| Crystal | Space group | Case | Theory | Result |
|---|---|---|---|---|
| Zr₃Si₅C₈ | P4̄ | P dopant on a Si site (P_Si) (site 4 of 4), 1 in every 10 substituted | LDA | cell length a 4.616 Å; cell parameter along the c axis 8.994 Å; average bond length at the dopant site (4 nearest neighbors) 1.854 Å; atomic volume change ΔΩ/Ω0 -0.708 % |
| HfCo2Si | P4/mmm | - | PBEsol | cell length a 2.786 Å; cell parameter along the c axis 6.492 Å; crystal density 10.69 g cm⁻³; mean NN distance 2.467 Å; shortest interatomic distance 2.371 Å |
| VTaC2 | I41/amd | Mo substituting for Ta, 1 in 8 | PBEsol | cell length a 4.304 Å; cell parameter along the c axis 8.558 Å; average bond length at the dopant site (6 nearest neighbors) 2.155 Å; atomic volume change ΔΩ/Ω0 -0.594 % |
| Sn3Ge7 | Cm | Sb substituting for Sn (next to 2 Ge and 2 Sn), 11.1% Sb | PBE | cell length a 14.12 Å; b lattice parameter 4.270 Å; cell parameter along the c axis 10.52 Å; average bond length at the dopant site (4 nearest neighbors) 2.776 Å; atomic volume change ΔΩ/Ω0 0.819 % |
| AuAg | R-3m | - | PBE | cell length a 2.950 Å; cell parameter along the c axis 14.31 Å; crystal density 14.08 g cm⁻³; mean NN distance 2.930 Å; shortest interatomic distance 2.930 Å |
| cubic perovskite KMnF₃ | Pm3̄m | Ni dopant on a Mn site (Ni_Mn), 1 in every 8 substituted | PBEsol | cell length a 4.138 Å; average bond length at the dopant site (6 nearest neighbors) 2.043 Å; atomic volume change ΔΩ/Ω0 -1.874 % |
| Pb₂NbTiO₆ | P4/mmm | Ta dopant on a Ti site (Ta_Ti), 1 in every 4 substituted | LDA | cell length a 3.965 Å; cell parameter along the c axis 7.915 Å; average bond length at the dopant site (6 nearest neighbors) 1.976 Å; atomic volume change ΔΩ/Ω0 1.127 % |
| WTiN₂ | P3̄m1 | - | PBEsol | cell length a 2.827 Å; cell parameter along the c axis 5.589 Å |
| WMo3C4 | Imm2 | - | PBEsol | cell length a 2.893 Å; b lattice parameter 11.24 Å; cell parameter along the c axis 5.011 Å |
| ordered Sn₀.₂₅Si₀.₇₅ | P4̄m2 | - | LDA | cell length a 3.999 Å; cell parameter along the c axis 5.693 Å |
| ordered W₀.₂₅Mo₀.₇₅S₀.₂₅Se₁.₇₅ | Cm | - | r²SCAN+D3(BJ) | cell length a 13.07 Å; b lattice parameter 3.288 Å; cell parameter along the c axis 11.38 Å; crystal density 7.247 g cm⁻³; mean NN distance 2.494 Å; angle between the a and c axes of the conventional cell 98.21 deg |
| Nb₂CN | Pmm2 | - | PBEsol | cell length a 2.846 Å; b lattice parameter 2.984 Å; cell parameter along the c axis 5.160 Å |